rev-vdW-DF2 run on reaction Ru(EtCp)(dmpd)* → Ru(CH3C(CH)CHC(CH2)CH3)(EtCp)* + H* on Ru(0001) precovered with 5.0 O per nm², 1.59 nm² cell, dmpd: 2,4-dimethylpentadienyl finished: carbon-hydrogen distance in the activated complex (bond being broken) = 1.54 Å, absolute value of the transition-state imaginary frequency, frozen slab = 1005 cm⁻¹, net QTAIM charge on the adsorbate in the transition state = 0.10 e, ZPE difference between transition state and initial state = -0.22 eV
rev-vdW-DF2 run on surface reaction acac(ads) + O(ads) → CH3C(O)CHC(CH2)O(ads) + OH(ads) on Rh(211), acac: acetylacetonate (remark: a lower path, on which other bonds change too, may exist; the barrier may be too low, as DFT didn't follow the whole path) finished: carbon-hydrogen distance in the activated complex (bond being broken) = 1.47 Å, r(H···O) of the newly forming bond in the transition structure = 1.16 Å, absolute value of the transition-state imaginary frequency, frozen slab = 1003 cm⁻¹, net QTAIM charge on the adsorbate in the transition state = -1.28 e, ZPE difference between transition state and initial state = -0.13 eV
rev-vdW-DF2 run on elementary step CH3CCHC(CH)O* + O* → CH3CCHC(C)O* + OH* on Mo(321) finished: carbon-hydrogen distance in the activated complex (bond being broken) = 1.53 Å, r(H···O) of the newly forming bond in the transition structure = 1.27 Å, absolute value of the transition-state imaginary frequency, frozen slab = 1486 cm⁻¹, net QTAIM charge on the adsorbate in the transition state = -3.03 e, ZPE difference between transition state and initial state = -0.10 eV